First-principles data

PBEsol+DMFT run on CuO in P42/mmc, No. 131 finished: largest lasting moment of a d shell in the paramagnet = 0.832 μB, largest instantaneous moment of a d shell = 0.937 μB
DFT-PBEsol run on ScCd2BiO6 in R3, on the lattice of ScZn2BiO6 (remark: without LO-TO splitting) finished: highest zone-center phonon = 753 cm⁻¹